LaB2N3 (space group Cmc21)
functional: DFT (r2SCAN)
E_form: -1.47 eV/atom

HNi₂ (space group R3m, no. 160)
functional: DFT (r2SCAN)
E_form: 0.06 eV/atom
observed: NiH0.5 (alloy): formation enthalpy -2.2 kJ/mol (298 K, calorimetry)

Ge₃S₇Se₅Zn₆ (space group P222₁, no. 17)
functional: DFT (r2SCAN)
E_form: -0.69 eV/atom

monazite-type AsBiO₄
functional: DFT (r2SCAN)
E_form: -1.43 eV/atom
observed: AsBiO4 (phase not stated): formation enthalpy -795.21 kJ/mol, or -1.3736 eV/atom (298.15 K)

CdSn₄Te₅ (space group I4/m, no. 87)
functional: DFT (r2SCAN)
E_form: -0.29 eV/atom

Au2Be2Pb (space group I4/mmm)
functional: DFT (r2SCAN)
E_form: -0.05 eV/atom

Tc2Pt (space group R-3m)
functional: DFT-PBE
E_form: -0.15 eV/atom

MgNNa (space group Pnma, no. 62)
functional: DFT (r2SCAN)
E_form: -0.40 eV/atom

GeLaLiSe₄ (space group P2₁/m, no. 11)
functional: DFT-PBEsol
E_form: -1.06 eV/atom

AuBi (space group P63/mmc)
functional: DFT (r2SCAN)
E_form: -0.01 eV/atom

HgPbPd₉Tl (space group I4mm, no. 107)
functional: DFT (r2SCAN)
E_form: -0.23 eV/atom

Os₃ReSc₂ (space group P6₃/mmc, no. 194)
functional: DFT-PBEsol
E_form: -0.35 eV/atom

RbTa(PO4)2 (space group C2/m)
functional: r2SCAN+rVV10
E_form: -2.70 eV/atom

CsZnP (space group P4/nmm)
functional: r2SCAN+rVV10
E_form: -0.52 eV/atom

KP₂Pt₂Sr (space group P3̄m1, no. 164)
functional: r2SCAN+rVV10
E_form: -0.90 eV/atom

fluorite-type CuAl2 (space group Fm-3m)
functional: DFT (r2SCAN)
E_form: -0.21 eV/atom
observed: CuAl2 (I4/mcm): formation enthalpy -0.141 eV/atom (298 K)